First-principles data

formula & symmetry & case & theory & trap level E$_{t}$ − E$_{v}$ (-1/+1) [eV] & trap depth E$_{c}$ − E$_{t}$ (-1/+1) [eV] \\
\hline
β-Mg$_{2}$P$_{2}$O$_{7}$ & C2/m & interstitial hydrogen & hybrid DFT (HSE06) & 4.46 & 3.03 \\